Computed values

| compound | space group | case | theory | remark | result | experimental value |
|---|---|---|---|---|---|---|
| In2AlN3 | I-4m2, tetragonal | - | PW91 | - | electron effective mass 0.08 m0 | - |
| MnPS3 | - | two-dimensional (2D) nanosheet, using the MnPSe3 cell parameters | HSE06 | - | IP 6.5 eV | - |
| InGaN2 | P3m1, trigonal | -3% (11-20) biaxial strain | r2SCAN | - | hole effective mass mh* harmonically averaged over directions 0.278 m0; elastic strain energy 22.38 meV per atom; average in-plane stress (σxx + σyy)/2 (tensile > 0) -8.727 GPa | - |
| MgZnSn2O6 | R3, rhombohedral | +3.6% (0001) biaxial strain | LAK | doubtful: it includes the strain energy of another functional's geometry | elastic strain energy 23.35 meV per atom | - |
| HfZr4CN4 | Imm2, orthorhombic | - | PBEsol | - | N(E) within ~0.2 eV of EF 0.310 states/eV per atom | - |
| In3Ga2PAs4 | R3m, rhombohedral | - | PET-OMat-S (machine-learned potential) | without LO-TO splitting | highest Γ-point phonon frequency 305 cm-1 | - |
| LiBaTiH6 | F-43m, cubic | - | LDA | doubtful: it includes the strain energy of another functional's geometry | ΔEf -0.4 eV/atom | - |
| wurtzite BP | P6_3mc, hexagonal | uniaxial [11-20] strain of -3% | PBE | - | lowest optical phonon frequency at Γ (imaginary shown as negative) 215.3 cm-1 | - |
| Ba2SbF | P4/mmm | - | RPBE | - | bulk modulus K 34 GPa | - |
| Fe2IrNi5 | I4/mmm, tetragonal | - | PBE | - | cell length a 5.080 angstrom; c-axis lattice parameter 7.275 angstrom; ρ_calc 10.57 g cm⁻³; average distance from each atom to its closest neighbor 2.540 angstrom; shortest Ir nearest-neighbour distance 2.540 angstrom; distance from Ir to its farthest first-shell neighbor 2.556 angstrom | - |
| CdRuPBi | R3m, rhombohedral | - | PBE | - | N(E) within ~0.2 eV of EF 0.566 states/eV per atom; ⟨vF⟩ 5.005 10⁵ m/s | - |
| SnGe7Se8 | Cm, monoclinic | +1.6% (001) biaxial strain | LDA | - | calculated minimum direct band gap 0.735 eV | - |
| Rb2Zr2O5 | P4/mmm, tetragonal | - | SevenNet-l3i5 (machine-learned potential) | - | ΔEf -2.6 eV/atom | - |
| Pd2CoNiGe2 | P-6m2, hexagonal | using the Pd2PtNiGe2 cell parameters | PBE | - | N(E) within ~0.2 eV of EF 0.662 states/eV per atom | - |
| Cr2PtSe2Te4 | P3m1, trigonal | +1.5% (0001) biaxial strain | rev-vdW-DF2 | - | cell length a 3.905 angstrom; c-axis lattice parameter 16.42 angstrom; ρ_calc 7.408 g cm⁻³; average distance from each atom to its closest neighbor 2.635 angstrom; shortest Te nearest-neighbour distance 2.679 angstrom; distance from Te to its farthest first-shell neighbor 2.735 angstrom | - |
| ZrHfO4 | P2_1/c, monoclinic | - | r2SCAN | - | ΔEf -3.7 eV/atom | - |
| FeSi-type RuSi | P213 | - | r2SCAN | - | arithmetic mean of the Voigt and Reuss shear moduli 113.3 GPa; modulus of elasticity (Hill average) 290.5 GPa; elastic stiffness c11 323.2 GPa; elastic stiffness c12 171.8 GPa; elastic stiffness c44 148.4 GPa | - |
| CuMn2BiTe4 | Cm, monoclinic | (010) plane strained biaxially by +4.5%, remaining dimensions unchanged | PBE | doubtful | elastic strain energy 32.07 meV per atom | - |
| TiMoN | Fdd2, orthorhombic | - | PBE | - | N(E) within ~0.4 eV of EF 0.718 states/eV per atom | - |
| zinc blende CdS | F-43m, cubic | at p = 8 GPa | GW (G₀W₀@PBE) | - | calculated minimum direct band gap 2.408 eV | CdS (zincblende, F-43m) at ambient pressure: band gap 2.4 eV (300 K, direct) |
| PtIrNi2Si4 | Pm, monoclinic | - | LDA | - | N(E) within ~0.2 eV of EF 0.266 states/eV per atom | - |
| WVS2Se2 | P3m1, trigonal | - | vdW-DF-cx | - | net magnetic moment μ 0.1 μB per atom | - |
| Na2TaNbO6 | P4/mmm, tetragonal | uniaxial [100] strain of -4.5% | PBE | doubtful | hole effective mass mh* harmonically averaged over directions 1.617 m0 | - |
| CdZnTe2 | R3m, rhombohedral | at p = 2 GPa | revPBE | - | calculated electronic band gap 0.9 eV | - |
| CoAg2Al3 | P3m1, trigonal | spins antiparallel between neighbouring (0001) planes | PBEsol | - | average volume per atom 15 A^3/atom | - |
| rhombohedral LaAlO3 | R-3c | +2.25% uniaxial strain along [11-20] | r2SCAN | - | lowest optical phonon frequency at Γ (imaginary shown as negative) 55.46 cm-1 | - |
| TmFe2In | Fm-3m, cubic | - | PET-OMat-S (machine-learned potential) | - | average volume per atom 17 A^3/atom | - |
| BaCaTi2O6 | Amm2, orthorhombic | -1% (001) biaxial strain | rigid-ion Morse (force field) | doubtful | elastic strain energy 2.732 meV per atom; average in-plane stress (σxx + σyy)/2 (tensile > 0) -3.672 GPa | - |
| Ti2Nb2CoRu3 | Fmmm | -1.5% biaxial strain in the (100) plane | PET-OMat-S (machine-learned potential) | - | elastic strain energy 5.480 meV per atom; average in-plane stress (σxx + σyy)/2 (tensile > 0) -3.769 GPa | - |
| Ba2ZrNbO6 | P4/mmm, tetragonal | - | MACE-MPA-0 (machine-learned potential) | - | average volume per atom 15 A^3/atom | - |
| Cs3Tl2Cl5 | P4/mmm, tetragonal | - | PET-MAD-S 1.6 (machine-learned potential) | - | average volume per atom 32 A^3/atom | - |
| YGaO3 | P6_3/mmc, hexagonal | at p = 3 GPa | PBEsol | - | cell length a 3.492 angstrom; c-axis lattice parameter 11.44 angstrom; ρ_calc 5.679 g cm⁻³; average distance from each atom to its closest neighbor 1.976 angstrom; mean bond length between the Y site and its 6 nearest neighbours 2.244 angstrom | - |